Calculated properties

1. trigonal Ga3PAsSb in No. 156, lattice parameters set to In3PAsSb values: LDA frequency of the lowest Γ-point optical mode (negative values denote imaginary frequencies) 50.91 cm^-1
2. orthorhombic Co3Pd in No. 44, -3.6% biaxial (010) strain at constant perpendicular cell length: PBEsol mean nearest-neighbour distance 2.437 Å, d_min(Pd–first shell) 2.436 Å, d_max from Pd to its first coordination shell 2.526 Å
3. TiPtSi in Pnma, -3% biaxial strain in the (001) plane: PBEsol frequency of the lowest Γ-point optical mode (negative values denote imaginary frequencies) 87.27 cm^-1
4. rhombohedral Al5N2PAs2 in No. 160, -0.8% [0001] uniaxial strain: PBE mean lateral strain ε_lat 0.234 %